First-principles data

According to HSE06 hybrid DFT, C migration by the interstitial mechanism in rutile GeO2 [P42/mnm] (path: the lowest for long-range travel, charge +2) (remark: not checked against measurements) has a lowest eigenvalue of the saddle-point elastic dipole tensor relative to the orientation-averaged ground state (positive for lattice expansion) of -3.5 eV, a middle principal value of the elastic dipole difference between the transition state and the orientational average of the ground state, positive for expansion of -0.1 eV and a largest eigenvalue of ΔPij = Pij(saddle) − ⟨Pij(ground state)⟩ averaged over orientations (positive for lattice expansion) of 12.8 eV. According to r2SCAN meta-GGA, Co migration by the vacancy mechanism in Cu [Fm-3m] (path: the lowest for long-range travel, on Cu's site, paired with a vacancy of Cu) (remark: a rival form or path lies close; the same calculation in PBEsol missed its lab check) has a lowest eigenvalue of the saddle-point elastic dipole tensor relative to the orientation-averaged ground state (positive for lattice expansion) of -0.9 eV, a middle principal value of the elastic dipole difference between the transition state and the orientational average of the ground state, positive for expansion of 0.1 eV and a largest eigenvalue of ΔPij = Pij(saddle) − ⟨Pij(ground state)⟩ averaged over orientations (positive for lattice expansion) of 5.9 eV. According to RPBE, B interstitial migration in B1 zirconium nitride (path: the lowest for long-range travel) (remark: a rival form or path lies close; not checked against measurements) has a lowest eigenvalue of the saddle-point elastic dipole tensor relative to the orientation-averaged ground state (positive for lattice expansion) of -10.0 eV, a middle principal value of the elastic dipole difference between the transition state and the orientational average of the ground state, positive for expansion of -0.6 eV and a largest eigenvalue of ΔPij = Pij(saddle) − ⟨Pij(ground state)⟩ averaged over orientations (positive for lattice expansion) of 9.9 eV. According to r2SCAN meta-GGA, V_{N}-mediated S_{N} diffusion in aluminum nitride (AlN) (path: the lowest for long-range travel within one plane, charge +2) (remark: the pair may not be bound; a rival form or path lies close; a doubtful electronic state; not checked against measurements) has a lowest eigenvalue of the saddle-point elastic dipole tensor relative to the orientation-averaged ground state (positive for lattice expansion) of -5.7 eV, a middle principal value of the elastic dipole difference between the transition state and the orientational average of the ground state, positive for expansion of 2.5 eV and a largest eigenvalue of ΔPij = Pij(saddle) − ⟨Pij(ground state)⟩ averaged over orientations (positive for lattice expansion) of 12.9 eV. According to RPBE, Nb migration by the vacancy mechanism in C54 TiSi2 [Fddd] (path: the lowest for long-range travel, on Ti's site, paired with a vacancy of Ti) (remark: a rival form or path lies close; not checked against measurements) has a lowest eigenvalue of the saddle-point elastic dipole tensor relative to the orientation-averaged ground state (positive for lattice expansion) of 0.4 eV, a middle principal value of the elastic dipole difference between the transition state and the orientational average of the ground state, positive for expansion of 9.2 eV and a largest eigenvalue of ΔPij = Pij(saddle) − ⟨Pij(ground state)⟩ averaged over orientations (positive for lattice expansion) of 16.1 eV. According to r2SCAN meta-GGA, Ag interstitial migration in c-indium oxide (path: the lowest for long-range travel, charge +1) (remark: not checked against measurements) has a lowest eigenvalue of the saddle-point elastic dipole tensor relative to the orientation-averaged ground state (positive for lattice expansion) of 0.3 eV, a middle principal value of the elastic dipole difference between the transition state and the orientational average of the ground state, positive for expansion of 5.9 eV and a largest eigenvalue of ΔPij = Pij(saddle) − ⟨Pij(ground state)⟩ averaged over orientations (positive for lattice expansion) of 6.7 eV. According to HSE06 hybrid DFT, B migration by the interstitial mechanism in wurtzite GaN [P63mc] (path: the lowest for long-range travel within one plane, charge +1) (remark: a rival form or path lies close; not checked against measurements) has a lowest eigenvalue of the saddle-point elastic dipole tensor relative to the orientation-averaged ground state (positive for lattice expansion) of -18.7 eV, a middle principal value of the elastic dipole difference between the transition state and the orientational average of the ground state, positive for expansion of -6.6 eV and a largest eigenvalue of ΔPij = Pij(saddle) − ⟨Pij(ground state)⟩ averaged over orientations (positive for lattice expansion) of 6.0 eV. According to RPBE, B interstitial migration in ruthenium (Ru) (path: the lowest for long-range travel along one line) (remark: the same calculation in PBEsol missed its lab check) has a lowest eigenvalue of the saddle-point elastic dipole tensor relative to the orientation-averaged ground state (positive for lattice expansion) of -12.2 eV, a middle principal value of the elastic dipole difference between the transition state and the orientational average of the ground state, positive for expansion of 11.0 eV and a largest eigenvalue of ΔPij = Pij(saddle) − ⟨Pij(ground state)⟩ averaged over orientations (positive for lattice expansion) of 11.0 eV. According to RPBE, H interstitial migration in titanium nitride (TiN) (path: the lowest for long-range travel) (remark: a rival form or path lies close; not checked against measurements) has a lowest eigenvalue of the saddle-point elastic dipole tensor relative to the orientation-averaged ground state (positive for lattice expansion) of -0.4 eV, a middle principal value of the elastic dipole difference between the transition state and the orientational average of the ground state, positive for expansion of 0.5 eV and a largest eigenvalue of ΔPij = Pij(saddle) − ⟨Pij(ground state)⟩ averaged over orientations (positive for lattice expansion) of 0.5 eV. At the DFT (PBEsol) level, Ga interstitial migration in hafnium silicate (HfSiO4) [I41/amd] (path: the lowest for long-range travel along one line, charge +1) (remark: not checked against measurements) shows a lowest eigenvalue of the saddle-point elastic dipole tensor relative to the orientation-averaged ground state (positive for lattice expansion) of -0.5 eV, a middle principal value of the elastic dipole difference between the transition state and the orientational average of the ground state, positive for expansion of -0.2 eV and a largest eigenvalue of ΔPij = Pij(saddle) − ⟨Pij(ground state)⟩ averaged over orientations (positive for lattice expansion) of 4.7 eV. According to DFT (PBEsol), S interstitial migration in 4H-silicon carbide [P63mc] (path: the lowest for long-range travel within one plane, charge 0) (remark: a rival form or path lies close; not checked against measurements) has a lowest eigenvalue of the saddle-point elastic dipole tensor relative to the orientation-averaged ground state (positive for lattice expansion) of -0.9 eV, a middle principal value of the elastic dipole difference between the transition state and the orientational average of the ground state, positive for expansion of 0.4 eV and a largest eigenvalue of ΔPij = Pij(saddle) − ⟨Pij(ground state)⟩ averaged over orientations (positive for lattice expansion) of 4.1 eV. According to DFT (PBEsol), C migration by the interstitial mechanism in hexagonal La2O3 [P-3m1] (path: the lowest for long-range travel within one plane, charge -2) (remark: a rival form or path lies close; not checked against measurements) has a lowest eigenvalue of the saddle-point elastic dipole tensor relative to the orientation-averaged ground state (positive for lattice expansion) of -7.2 eV, a middle principal value of the elastic dipole difference between the transition state and the orientational average of the ground state, positive for expansion of -1.0 eV and a largest eigenvalue of ΔPij = Pij(saddle) − ⟨Pij(ground state)⟩ averaged over orientations (positive for lattice expansion) of 9.2 eV. According to DFT (PBEsol), B interstitial migration in rutile tin dioxide (path: the lowest for long-range travel along one line, charge +3) (remark: not checked against measurements) has a lowest eigenvalue of the saddle-point elastic dipole tensor relative to the orientation-averaged ground state (positive for lattice expansion) of -3.0 eV, a middle principal value of the elastic dipole difference between the transition state and the orientational average of the ground state, positive for expansion of -2.6 eV and a largest eigenvalue of ΔPij = Pij(saddle) − ⟨Pij(ground state)⟩ averaged over orientations (positive for lattice expansion) of 7.0 eV. At the DD-r²SCAN level, P interstitial migration in β-silicon nitride (path: the lowest for long-range travel along one line, charge +1) (remark: a rival form or path lies close; not checked against measurements) shows a lowest eigenvalue of the saddle-point elastic dipole tensor relative to the orientation-averaged ground state (positive for lattice expansion) of -3.3 eV, a middle principal value of the elastic dipole difference between the transition state and the orientational average of the ground state, positive for expansion of -2.2 eV and a largest eigenvalue of ΔPij = Pij(saddle) − ⟨Pij(ground state)⟩ averaged over orientations (positive for lattice expansion) of 4.8 eV. According to r2SCAN meta-GGA, V_{O}-mediated F_{O} diffusion in monoclinic gallium oxide (path: the lowest for long-range travel along one line, charge +3) (remark: the pair may not be bound; a rival form or path lies close; not checked against measurements) has a lowest eigenvalue of the saddle-point elastic dipole tensor relative to the orientation-averaged ground state (positive for lattice expansion) of -11.1 eV, a middle principal value of the elastic dipole difference between the transition state and the orientational average of the ground state, positive for expansion of 0.9 eV and a largest eigenvalue of ΔPij = Pij(saddle) − ⟨Pij(ground state)⟩ averaged over orientations (positive for lattice expansion) of 3.7 eV. According to HSE06 hybrid DFT, H interstitial migration in aluminum arsenide (AlAs) (path: the lowest for long-range travel, charge -1) (remark: not checked against measurements) has a lowest eigenvalue of the saddle-point elastic dipole tensor relative to the orientation-averaged ground state (positive for lattice expansion) of -4.3 eV, a middle principal value of the elastic dipole difference between the transition state and the orientational average of the ground state, positive for expansion of -3.5 eV and a largest eigenvalue of ΔPij = Pij(saddle) − ⟨Pij(ground state)⟩ averaged over orientations (positive for lattice expansion) of 10.9 eV. At the r2SCAN meta-GGA level, Cl interstitial migration in disilicon dinitride oxide (Si2N2O) [Cmc21] (path: the lowest for long-range travel along one line, charge -1) (remark: not checked against measurements) shows a lowest eigenvalue of the saddle-point elastic dipole tensor relative to the orientation-averaged ground state (positive for lattice expansion) of -5.2 eV, a middle principal value of the elastic dipole difference between the transition state and the orientational average of the ground state, positive for expansion of 3.4 eV and a largest eigenvalue of ΔPij = Pij(saddle) − ⟨Pij(ground state)⟩ averaged over orientations (positive for lattice expansion) of 6.1 eV. According to DFT (PBEsol), V_{Ir}-mediated Au_{Ir} diffusion in iridium (Ir) (path: the lowest for long-range travel) (remark: this method missed its lab check) has a lowest eigenvalue of the saddle-point elastic dipole tensor relative to the orientation-averaged ground state (positive for lattice expansion) of -2.1 eV, a middle principal value of the elastic dipole difference between the transition state and the orientational average of the ground state, positive for expansion of 5.9 eV and a largest eigenvalue of ΔPij = Pij(saddle) − ⟨Pij(ground state)⟩ averaged over orientations (positive for lattice expansion) of 20.4 eV. According to HSE06 hybrid DFT, Na interstitial migration in anatase titanium dioxide [I41/amd] (path: the lowest for long-range travel, charge +1) (remark: not checked against measurements) has a lowest eigenvalue of the saddle-point elastic dipole tensor relative to the orientation-averaged ground state (positive for lattice expansion) of -7.1 eV, a middle principal value of the elastic dipole difference between the transition state and the orientational average of the ground state, positive for expansion of 5.3 eV and a largest eigenvalue of ΔPij = Pij(saddle) − ⟨Pij(ground state)⟩ averaged over orientations (positive for lattice expansion) of 10.1 eV. According to HSE06 hybrid DFT, F interstitial migration in gallium phosphide (GaP) (path: the lowest for long-range travel, charge -1) (remark: not checked against measurements) has a lowest eigenvalue of the saddle-point elastic dipole tensor relative to the orientation-averaged ground state (positive for lattice expansion) of -6.0 eV, a middle principal value of the elastic dipole difference between the transition state and the orientational average of the ground state, positive for expansion of 3.3 eV and a largest eigenvalue of ΔPij = Pij(saddle) − ⟨Pij(ground state)⟩ averaged over orientations (positive for lattice expansion) of 3.3 eV. According to r2SCAN meta-GGA, V_{Al}-mediated Zn_{Al} diffusion in aluminum (Al) (path: the lowest for long-range travel) (remark: a rival form or path lies close; the same calculation in PBEsol missed its lab check) has a lowest eigenvalue of the saddle-point elastic dipole tensor relative to the orientation-averaged ground state (positive for lattice expansion) of 0.3 eV, a middle principal value of the elastic dipole difference between the transition state and the orientational average of the ground state, positive for expansion of 0.3 eV and a largest eigenvalue of ΔPij = Pij(saddle) − ⟨Pij(ground state)⟩ averaged over orientations (positive for lattice expansion) of 5.1 eV. At the DFT (PBEsol) level, P interstitial migration in germanium (Ge) (path: the lowest for long-range travel, charge +1) (remark: a rival form or path lies close; the same calculation in r2SCAN missed its lab check) shows a lowest eigenvalue of the saddle-point elastic dipole tensor relative to the orientation-averaged ground state (positive for lattice expansion) of -9.5 eV, a middle principal value of the elastic dipole difference between the transition state and the orientational average of the ground state, positive for expansion of 1.2 eV and a largest eigenvalue of ΔPij = Pij(saddle) − ⟨Pij(ground state)⟩ averaged over orientations (positive for lattice expansion) of 4.9 eV. At the DFT (PBEsol) level, O interstitial migration in cubic diamond (carbon) (path: the lowest for long-range travel, charge 0) (remark: the same calculation in r2SCAN missed its lab check) shows a lowest eigenvalue of the saddle-point elastic dipole tensor relative to the orientation-averaged ground state (positive for lattice expansion) of -17.6 eV, a middle principal value of the elastic dipole difference between the transition state and the orientational average of the ground state, positive for expansion of -13.0 eV and a largest eigenvalue of ΔPij = Pij(saddle) − ⟨Pij(ground state)⟩ averaged over orientations (positive for lattice expansion) of 30.7 eV. According to r2SCAN meta-GGA, P migration by the interstitial mechanism in wurtzite BeO [P63mc] (path: the lowest for long-range travel, charge -1) (remark: a rival form or path lies close; not checked against measurements) has a lowest eigenvalue of the saddle-point elastic dipole tensor relative to the orientation-averaged ground state (positive for lattice expansion) of -10.6 eV, a middle principal value of the elastic dipole difference between the transition state and the orientational average of the ground state, positive for expansion of 1.5 eV and a largest eigenvalue of ΔPij = Pij(saddle) − ⟨Pij(ground state)⟩ averaged over orientations (positive for lattice expansion) of 12.8 eV.